Crystal, Symmetry, System, Functional, Remark, Result
(0 0 1) orthorhombic hafnium zirconium gallium nitride Hf2ZrGaN surface, Cmcm, -, DFT-r2SCAN, -, surface energy 2.12 J/m2
(01-12) rhombohedral manganese cobalt gallium germanide Mn6Co6Ga3Ge surface, R-3m, -, DFT-r2SCAN, -, surface energy 1.92 J/m2
(0 0 1) monoclinic Ag2HgGeSe2S2 surface, C2, -, r²SCAN+rVV10, -, surface energy 0.42 J/m2
rhombohedral iron gallium nitride Fe3GaN, R-3m, -, DFT-r2SCAN, -, volume 11.1 Å³/atom
monoclinic La-Hg-Al compound LaHgAl, C2/m, -, "the bands' velocities (r²SCAN, with PBEsol's spin-orbit correction)", -, plasma energy in r2SCAN 2.62 eV
rhombohedral Sc2GeTe, R-3m, -, "the Boltzmann equation for a metal (r²SCAN, scaled by Ziman's formula, with PBEsol's spin-orbit correction)", -, "phonon-limited resistivity at 77 K by Ziman's formula in r2SCAN, with any correction for spin-orbit coupling 3.17 μΩ cm"
monoclinic NaSbI4, C2/m, -, r²SCAN+rVV10, -, bulk modulus 13 GPa
CsKTe, P4/nmm, -, "strained cells' levels (r²SCAN, without spin-orbit coupling)", -, holes' deformation potential 1.7 eV
cubic Hf3N4, I-43d, -, DD-r²SCANH with spin-orbit coupling, -, excess of the least direct gap over the band gap by DD-r2SCANH 0.00 eV
cubic Cs2AgInCl6, -, -, "HSE06, on the structure from r²SCAN, of the electrons alone, at long wavelengths", -, refractive index in HSE06 1.793; birefringence in HSE06 0.000
monoclinic barium calcium cobalt nitride BaCaCoN2, C2/m, -, Boltzmann equation in r²SCAN, without scattering by spins, ratio of the best direction's lattice thermal conductivity to the worst's at 300 K by the Boltzmann equation in r2SCAN 1.71; lattice thermal conductivity in its worst direction at 300 K by the Boltzmann equation in r2SCAN 3.52 W/(m K); mean lattice thermal conductivity in r2SCAN at 300 K 4.84 W/(m K)
orthorhombic zirconium selenide ZrSe5, Cmcm, -, vdW-DF3-opt2, -, formation energy -0.71 eV/atom
trigonal hafnium tantalum nitride HfTaN, P3m1, spin-orbit: if heavy, "the Boltzmann equation for a metal (on r²SCAN's electron-phonon coupling, with PBEsol's spin-orbit correction)", -, "phonon-limited resistivity at 300 K in r2SCAN, with any correction for spin-orbit coupling 21.37 μΩ cm; phonon-limited resistivity at 300 K along the best direction in r2SCAN, with any correction for spin-orbit coupling 15.52 μΩ cm; ratio of the highest to the lowest resistivity by direction in r2SCAN, with any correction for spin-orbit coupling 1.70; mean free path of electrons at 300 K in r2SCAN, with any correction for spin-orbit coupling 13.8 nm; Drude lifetime of the electrons at 300 K 20.4 fs; resistivity at 300 K of a square wire 8 nm wide in r2SCAN, with any correction for spin-orbit coupling 42.4 μΩ cm"
cubic ordered Mg0.75Hg0.25Te, P-43m, -, "HSEsol, of the electrons alone, at long wavelengths", -, birefringence 0.000; refractive index 2.479
hexagonal Tb-Zn-Al compound TbZnAl, P63/mmc, -, DFT-r2SCAN, 4f moments left out, net magnetic moment 0.00 μB/atom
monoclinic calcium magnesium fluoride CaMgF4, C2/c, -, BSE on r²SCAN, -, linear dichroism of the F K edge 1.44 Mb; depth of the F K edge's first peak under the conduction band by the Bethe-Salpeter equation 1.4 eV
columbite-type MgNb2O6, -, -, DFT-HSE06, -, lattice thermal conductivity in its best direction at 300 K by the Boltzmann equation in HSE06 7.70 W/(m K)
tetragonal rhodium uranium oxide Rh2UO6, P42/mnm, -, DFT-HSE06, -, theoretical band gap 2.06 eV
Ti2Nb2C3, C2/m, (001) surface, DFT-r2SCAN, -, surface energy 2.57 J/m2
orthorhombic thallium copper tantalum sulfide TlCu2TaS4, Ama2, -, an optimally tuned hybrid with spin-orbit coupling, -, theoretical band gap 2.82 eV
ScAl3N4, Pmn21, -, DFT-HSE06, -, theoretical least direct gap 5.06 eV; density 3.36 g/cm³; energy above competing phases 111 meV/atom
Ta8Ir, R-3, (11-23) surface, r²SCAN+rVV10, -, work function 4.83 eV
KMgP, P4/nmm, -, "PBEsol, with HSE06's band energies", -, "acoustic phonons' share of the electrons' resistance, to the nearest 5% 0.00 %; momentum relaxation time of electrons 28 fs; electron mobility from full matrix elements, along the best axis 230 cm²/(V s); size of the Seebeck coefficient with 10¹⁸ electrons per cm³, by that model 270 μV/K; electrons' density-of-states mass on HSE06's bands 0.22 mₑ; acoustic phonons' share of the holes' resistance, to the nearest 5% 5 %"
(1 1 3) tetragonal W-Ni-Al compound WNi6Al surface, P4/mmm, no spin, DFT-r2SCAN, -, surface energy 2.38 J/m2
PdSO4, C2/c, -, DFT-HSE06, -, lattice thermal conductivity in its best direction at 300 K by the Boltzmann equation in HSE06 10.13 W/(m K)
orthorhombic Cu2SiSe2S, Cmc21, -, DFT-HSE06, -, volume 19.9 Å³/atom
scheelite-type SrZnF4, -, -, Boltzmann equation in r²SCAN, -, "share of the lattice thermal conductivity that is tunnelling between modes in r2SCAN at 300 K 24.3 %; ratio of the best direction's lattice thermal conductivity to the worst's at 300 K by the Boltzmann equation in r2SCAN 1.14; lattice thermal conductivity in its worst direction at 300 K by the Boltzmann equation in r2SCAN 1.72 W/(m K); mean width of the phonons, as a share of their frequency, in r2SCAN at 300 K 5.4 %; mean lattice thermal conductivity at 300 K by the Boltzmann equation in r2SCAN 1.88 W/(m K)"
(1 1 -1) monoclinic Cr2P4O13 surface, P21/c, -, r²SCAN+U, -, surface energy 0.83 J/m2
orthorhombic cadmium zinc selenide Cd2ZnSe3, Cmc21, -, DFT-r2SCAN, -, density 5.48 g/cm³; energy above competing phases 4 meV/atom; cohesive energy 2.66 eV/atom
half-Heusler LaPdBi, -, -, DFT-r2SCAN, -, lattice thermal conductivity along a at 300 K by the Boltzmann equation in r2SCAN 2.66 W/(m K); lattice thermal conductivity along b at 300 K by the Boltzmann equation in r2SCAN 2.66 W/(m K); lattice thermal conductivity along c at 300 K by the Boltzmann equation in r2SCAN 2.66 W/(m K); free path beyond which half of the heat is carried at 300 K by the Boltzmann equation in r2SCAN 17.0 nm; mean lattice thermal conductivity with one isotope of each element at 300 K by the Boltzmann equation in r2SCAN 2.69 W/(m K); share of the heat-carrying phonons' scattering that is by four-phonon collisions in r2SCAN at 300 K 16.68 %
monoclinic lithium niobium oxide LiNb3O8, P21/c, -, "MPB, on r²SCAN with the gap of HSE06", -, shortest wavelength at which a waveguide's dispersion is anomalous 620 nm
trigonal SrGe4O9, P321, -, AMSET (on r²SCAN's bands), -, mobility of electrons in the photodiode 28.5 cm²/(V s); mobility of holes in the photodiode 0.8 cm²/(V s)